Calculated properties

At the PBEsol level, the (11-20) Bi2Rb3Cs3 surface (P3m1, No. 156) (d_slab = 9.7 Å) shows a surface energy σ of 0.21 J m-2.

At the r²SCAN level, Cd substituting for Au in Au2Cu (I4/mmm) (1 in 18) (remark: doubtful: the k-mesh, or the interpolation on it, may be too coarse) shows a lattice constant a of 2.945 Å and a cell parameter along the c axis of 10.79 Å.

According to SevenNet-l3i5 (machine-learned potential), the (110) RuTl2Cl2Br4 surface (C2/m, No. 12) (d_slab = 22.6 Å) has a surface energy σ of 0.03 J m-2.

According to HISS, the point defect Li_{Sn} in SnTi2 (P6_3/mmc, No. 194) (1 in every 12 substituted) has a N(E) within ~0.4 eV of E_F of 0.388 states/eV per atom.

At the r²SCAN level, the (100) surface of Cd2HgTe3 (Pmn21) (9.2 Å film) shows an ionization potential (IP) of 5.41 eV.

At the r²SCAN level, the neutral point defect v_{Hf} (site 2 of 2) in NbHf2VO8 (Cmm2, No. 35) (periodic cell with 24 atoms) shows a net μ_spin per cell of 0.000 μB and a largest on-site spin moment of 0.000 μB.

At the r2SCAN+D3(BJ) level, a sheet of Bi2PoSe2 (R3m) (2 layers) shows an average electron effective mass of 0.09 mₑ.

At the r²SCAN level, the (001) Sn2PdMg2 surface (I4_1/amd, No. 141) (d_slab = 9.8 Å) (remark: doubtful) shows a N(E) within ~0.2 eV of E_F of 0.413 states/eV per atom.

According to TASK, KNaPuCl6 (Cm) has a largest on-site spin moment of 4.418 μB.

At the SCAN level, LiRhS2 (P-3m1) shows an average electron effective mass of 0.60 mₑ.

At the r²SCAN level, In2AsSb (C2/m) shows a lattice constant a of 13.90 Å, a b-axis length of 4.107 Å, a cell parameter along the c axis of 7.321 Å, a calculated density of 6.907 g cm⁻³, an average nearest-neighbor distance ⟨d_NN⟩ of 2.875 Å and an angle between the a and c axes of the conventional cell of 101.3 °.

At the HSE03 level, the (110) barium hexafluorozirconate surface (Cmme, No. 67) (d_slab = 12.6 Å) shows a computed min. direct gap of 8.249 eV.

At the PBEsol level, the (100) surface of PtNi3Al4 (I4/mmm) (6.2 Å film) shows an electron work function of 4.83 eV.

According to HSE06, Fe3LaGe2 (P6_3/mmc, No. 194) has a N(E) within ~0.4 eV of E_F of 0.403 states/eV per atom, a spin polarization near E_F of -15.03 % and a largest on-site spin moment of 2.964 μB.

According to PBEsol, the (010) Zn2Ca3Ge4 surface (C2/m, No. 12) (d_slab = 6.3 Å) has an electron work function of 3.71 eV.

According to optPBE-vdW, the point defect Pb_{Ge} (site 1 of 3) in Sn4Ge3Si3 (Cm, No. 8) (1 in every 9 substituted) (remark: doubtful: it includes the strain energy of another functional's geometry) has a ΔE_sub of 0.35 eV.

According to r²SCAN, the (101) WV8 surface (I4/mmm, No. 139) (d_slab = 8.5 Å) has an average nearest-neighbor distance ⟨d_NN⟩ of 2.466 Å, a slab thickness d between the centres of the outermost atoms of 7.160 Å and a minimum atomic pair distance r_min of 2.387 Å.

At the HSE06 level, NiY5Te4 (I4/m, No. 87) shows a N(E) within ~0.4 eV of E_F of 0.552 states/eV per atom.

According to r²SCAN, the (010) surface of Cd3ZnS2Se2 (Amm2) (15.8 Å film) has an E_vac − E_CBM of 3.80 eV.

According to PBEsol, Y2InP (R-3m) has a N(E) within ~0.4 eV of E_F of 0.510 states/eV per atom.

According to PBEsol, the (100) iron(II) sulfate surface (Pmn2_1, No. 31) (d_slab = 8.9 Å) (remark: not the ground state) has a surface energy σ of 0.39 J m-2.

At the HSE06 level, the (110) FeNaFr2Cl6 surface (Fm-3m, No. 225) (d_slab = 14.6 Å) shows a net magnetization of 0.50 μ_B/atom.

According to MACE-MPA-0 (machine-learned potential), the point defect W_{Zr} in Zn3Zr (Pm-3m, No. 221) (1 in every 8 substituted) has a ΔE_sub of 1.49 eV.

At the HSEsol level, the neutral point defect P_{Al} (site 2 of 3) in Al3GaPSb3 (R3m, No. 160) (periodic cell with 32 atoms) shows a N(E) within ~0.4 eV of E_F of 0.079 states/eV per atom.